DFT results

According to DFT (LDA), substitutional Sc on the Ge site in tetragonal germanium diselenide (#122) (1-in-10 replacement) (remark: doubtful: the moment doesn't fit the electron count, so bands are partly filled on this k-mesh) has a net spin moment of the cell of 0.629 μB and a largest spin moment on one atom of 0.037 μB.

At the mBEEF level, rhombohedral ordered Rb₁.₅KLi₀.₅Bi (#166) shows a volume of 42.4 Å³/atom.

At the PET-MAD-S 1.6 (machine-learned potential) level, a neutral vacant Zr site (site 4 of 4) in monoclinic HfZr₄TiN₆ (#6) (24 atoms per supercell, pure elements as reference) shows a formation energy of 2.75 eV.

According to hybrid DFT (HSE06), the (100) tetragonal TaPd surface (#129) (thickness t = 8.2 Å) has a computed band gap of 0.00 eV.

At the DFT (r2SCAN) level, a neutral Sb-on-Hf antisite (4-fold site) in Hf5Sb3 (Fmmm) (32-atom cell) shows a mean outward shift of the defect site's first shell of neighbours of 0.085 Å and a largest shift of a host atom of 0.203 Å.

According to PET-OMat-S (machine-learned potential), IrIn5 (I4/mcm) has a volume of 23.2 Å³/atom.

According to vdW-DF2, Bi substituting for W in Cr2Ti2WC5 (R-3m) (1 in 4) has a density of states within about 0.4 eV of the Fermi level of 0.530 states/eV per atom, a spin polarisation near the Fermi level of 27.61 %, a net spin moment of the cell of 10.42 μB and a largest spin moment on one atom of 1.465 μB.

At the DFT-PBEsol level, tetragonal Pt₂CoRu₅Al₈ (#139) shows a density of states within about 0.4 eV of the Fermi level of 0.519 states/eV per atom and an energy of mixing from PtCo3Al4 and PtRu3Al4 in the P4/mmm structure of -10.31 meV/atom.

According to DFT (r2SCAN), the (101̄0) hexagonal Cu₃Sn surface (#194) (thickness t = 14.3 Å) has a density of states within about 0.2 eV of the Fermi level of 0.348 states/eV per atom.

According to DFT (r2SCAN), tetragonal Ir₄RhAl₅ (#123) has a lattice constant a of 2.993 Å, a lattice constant c of 14.93 Å, a density of 12.50 g/cm³, a mean distance to the nearest neighbour of 2.585 Å and a shortest distance between two atoms of 2.574 Å.

At the hybrid DFT (HSE06) level, the (101̄1) hexagonal MgPd₃Au₃ surface (#176) (thickness t = 7.6 Å) shows a density of states within about 0.2 eV of the Fermi level of 0.216 states/eV per atom.

According to DFT (r2SCAN), I substituting for Te (site 1 of 2) in Hg5S2Te3 (F222) (1 in 9) has a substitution energy of 0.06 eV.